Simulation summary

At the DFT-r2SCAN level, monoclinic aluminium niobate shows a one-dimensional rms displacement of Al atoms at 0 K of 0.043 angstrom, a one-dimensional rms displacement of Nb atoms at 0 K of 0.030 angstrom and a one-dimensional rms displacement of O atoms at 0 K of 0.054 angstrom. According to DFT-r2SCAN, orthorhombic sodium lithium selenide NaLiSe in Pnma has a one-dimensional rms displacement of Na atoms at 0 K of 0.072 angstrom, a one-dimensional rms displacement of Li atoms at 0 K of 0.091 angstrom and a one-dimensional rms displacement of Se atoms at 0 K of 0.046 angstrom. According to r²SCAN+rVV10, gamma-diindium triselenide in P6₁ has a one-dimensional rms displacement of In atoms at 0 K of 0.044 angstrom and a one-dimensional rms displacement of Se atoms at 0 K of 0.046 angstrom. At the r²SCAN+rVV10 level, tetragonal Sr₂SbH in P4/nmm shows a one-dimensional rms displacement of Sr atoms at 0 K of 0.045 angstrom, a one-dimensional rms displacement of Sb atoms at 0 K of 0.040 angstrom and a one-dimensional rms displacement of H atoms at 0 K of 0.143 angstrom. At the r²SCAN+rVV10 level, rhombohedral potassium thallium bromide K₃Tl₅Br₈ in R3̄m shows a one-dimensional rms displacement of K atoms at 0 K of 0.068 angstrom, a one-dimensional rms displacement of Tl atoms at 0 K of 0.049 angstrom and a one-dimensional rms displacement of Br atoms at 0 K of 0.060 angstrom. At the r²SCAN+rVV10 level, tetragonal silver copper aluminum telluride AgCuAl₂Te₄ in I4̄2m shows a one-dimensional rms displacement of Ag atoms at 0 K of 0.051 angstrom, a one-dimensional rms displacement of Cu atoms at 0 K of 0.053 angstrom, a one-dimensional rms displacement of Al atoms at 0 K of 0.055 angstrom and a one-dimensional rms displacement of Te atoms at 0 K of 0.040 angstrom. At the r²SCAN+rVV10 level, orthorhombic ZnBaGeSe₄ in Ama2 shows a one-dimensional rms displacement of Ba atoms at 0 K of 0.043 angstrom, a one-dimensional rms displacement of Zn atoms at 0 K of 0.051 angstrom, a one-dimensional rms displacement of Ge atoms at 0 K of 0.042 angstrom and a one-dimensional rms displacement of Se atoms at 0 K of 0.046 angstrom. At the DFT-r2SCAN level, orthorhombic yttrium nickel silicide YNiSi₃ in Cmmm shows a one-dimensional rms displacement of Y atoms at 0 K of 0.036 angstrom, a one-dimensional rms displacement of Ni atoms at 0 K of 0.039 angstrom and a one-dimensional rms displacement of Si atoms at 0 K of 0.050 angstrom. At the r²SCAN+U level, monoclinic Sr₂NiB₂O₆ in C2/m shows a one-dimensional rms displacement of Sr atoms at 0 K of 0.039 angstrom, a one-dimensional rms displacement of Ni atoms at 0 K of 0.040 angstrom, a one-dimensional rms displacement of B atoms at 0 K of 0.051 angstrom and a one-dimensional rms displacement of O atoms at 0 K of 0.058 angstrom. At the DFT-r2SCAN level, cubic GGG in Ia3̄d shows a one-dimensional rms displacement of Gd atoms at 0 K of 0.030 angstrom, a one-dimensional rms displacement of Ga atoms at 0 K of 0.035 angstrom and a one-dimensional rms displacement of O atoms at 0 K of 0.053 angstrom. At the r²SCAN+U level, Ba3Zr2VO9 in C2/m shows a one-dimensional rms displacement of Ba atoms at 0 K of 0.035 angstrom, a one-dimensional rms displacement of Zr atoms at 0 K of 0.031 angstrom, a one-dimensional rms displacement of V atoms at 0 K of 0.037 angstrom and a one-dimensional rms displacement of O atoms at 0 K of 0.059 angstrom. At the DFT-r2SCAN level, trirutile-type Al₂TeO₆ shows a one-dimensional rms displacement of Al atoms at 0 K of 0.042 angstrom, a one-dimensional rms displacement of Te atoms at 0 K of 0.025 angstrom and a one-dimensional rms displacement of O atoms at 0 K of 0.049 angstrom. According to DFT-r2SCAN, monoclinic lanthanum yttriate in P2₁/m has a one-dimensional rms displacement of La atoms at 0 K of 0.033 angstrom, a one-dimensional rms displacement of Y atoms at 0 K of 0.035 angstrom and a one-dimensional rms displacement of O atoms at 0 K of 0.059 angstrom. At the r²SCAN+rVV10 level, CuGa2AsTe2 in I-4m2 shows a one-dimensional rms displacement of Cu atoms at 0 K of 0.050 angstrom, a one-dimensional rms displacement of Ga atoms at 0 K of 0.044 angstrom, a one-dimensional rms displacement of As atoms at 0 K of 0.041 angstrom and a one-dimensional rms displacement of Te atoms at 0 K of 0.038 angstrom. According to DFT-r2SCAN, monoclinic lithium cerium magnesium selenide Li₂CeMgSe₄ in P2/m has a one-dimensional rms displacement of Li atoms at 0 K of 0.118 angstrom, a one-dimensional rms displacement of Ce atoms at 0 K of 0.037 angstrom, a one-dimensional rms displacement of Mg atoms at 0 K of 0.066 angstrom and a one-dimensional rms displacement of Se atoms at 0 K of 0.045 angstrom. At the DFT-r2SCAN level, Ni3B in Cmcm shows a one-dimensional rms displacement of Ni atoms at 0 K of 0.040 angstrom and a one-dimensional rms displacement of B atoms at 0 K of 0.062 angstrom. According to DFT-r2SCAN, trigonal bismuth aluminum rhodium oxide BiAlRhO₆ in P3̄1c has a one-dimensional rms displacement of Bi atoms at 0 K of 0.027 angstrom, a one-dimensional rms displacement of Al atoms at 0 K of 0.044 angstrom, a one-dimensional rms displacement of Rh atoms at 0 K of 0.029 angstrom and a one-dimensional rms displacement of O atoms at 0 K of 0.054 angstrom. At the DFT-r2SCAN level, orthorhombic scandium iron silicide ScFeSi in Pnma shows a one-dimensional rms displacement of Sc atoms at 0 K of 0.044 angstrom, a one-dimensional rms displacement of Fe atoms at 0 K of 0.042 angstrom and a one-dimensional rms displacement of Si atoms at 0 K of 0.048 angstrom. According to r²SCAN+rVV10, GeSeS in P21/c has a one-dimensional rms displacement of Ge atoms at 0 K of 0.045 angstrom, a one-dimensional rms displacement of Se atoms at 0 K of 0.050 angstrom and a one-dimensional rms displacement of S atoms at 0 K of 0.058 angstrom. At the DFT-r2SCAN level, tsumgallite (gallium oxide hydroxide) shows a one-dimensional rms displacement of Ga atoms at 0 K of 0.036 angstrom, a one-dimensional rms displacement of O atoms at 0 K of 0.052 angstrom and a one-dimensional rms displacement of H atoms at 0 K of 0.119 angstrom. At the r²SCAN+rVV10 level, trigonal bismuth tin selenide Bi₄SnSe₇ in P3̄m1 shows a one-dimensional rms displacement of Bi atoms at 0 K of 0.037 angstrom, a one-dimensional rms displacement of Sn atoms at 0 K of 0.045 angstrom and a one-dimensional rms displacement of Se atoms at 0 K of 0.045 angstrom. According to DFT-r2SCAN, Ca6Al7O16 in I-43d has a one-dimensional rms displacement of Ca atoms at 0 K of 0.048 angstrom, a one-dimensional rms displacement of Al atoms at 0 K of 0.043 angstrom and a one-dimensional rms displacement of O atoms at 0 K of 0.058 angstrom. According to DFT-r2SCAN, cubic nickel gallium chromium selenide NiGaCr₄Se₈ in F4̄3m has a one-dimensional rms displacement of Ni atoms at 0 K of 0.046 angstrom, a one-dimensional rms displacement of Ga atoms at 0 K of 0.042 angstrom, a one-dimensional rms displacement of Cr atoms at 0 K of 0.043 angstrom and a one-dimensional rms displacement of Se atoms at 0 K of 0.040 angstrom. According to r²SCAN+rVV10, Ba2CaAl2As4 in C2/m has a one-dimensional rms displacement of Ba atoms at 0 K of 0.041 angstrom, a one-dimensional rms displacement of Ca atoms at 0 K of 0.052 angstrom, a one-dimensional rms displacement of Al atoms at 0 K of 0.053 angstrom and a one-dimensional rms displacement of As atoms at 0 K of 0.043 angstrom.